Within LDA, Cd₃Hg₂STe₄ (Cm) is found to have a mixing energy relative to Hg₅STe₄ and Cd₅STe₄ in the Imm2 structure of 5.381 meV per atom.